Calculated properties

non-crystalline In–Ga–Zn oxide with [In]:[Ga]:[Zn] = 5:1:6, In atom (bonded to 5 O; 3.16 Å from the defect) at interstitial H (charge +1; as a hydroxyl; nearest metals Ga at 2.4 Å, In at 2.6 Å, Zn at 2.9 Å, In at 3.1 Å and In at 3.2 Å) by LAK on r²SCAN geometries (remark: such values missed their lab check, which had only other elements; a learned potential made the glass) => ¹¹⁵In quadrupolar coupling constant C_Q 297 MHz
amorphous In-Ga oxide (In:Ga = 1:5), In atom (bonded to 6 O; to 5 O without the defect; 3.66 Å from the defect) at an O vacancy (charge +2; the missing O was bonded to 3 Ga; nearest metals Ga at 1.8 Å, Ga at 1.9 Å, Ga at 3.3 Å, Ga at 3.5 Å and Ga at 3.6 Å) by LAK on r²SCAN geometries (remark: such values missed their lab check, which had only other elements; a learned potential made the glass; includes a lasting rearrangement of the glass) => ¹¹⁵In quadrupolar coupling constant C_Q 159 MHz